{"compound": "Hf3TiO8", "space_group": "C2/m", "system": "constrained to the Hf3ZrO8 lattice", "method": "DD-RSH-CAM+SOC", "calculated smallest direct gap [eV]": 5.322}
{"compound": "MgCd4O5", "space_group": "I-4", "method": "r2SCAN", "calculated band gap [eV]": 0.68}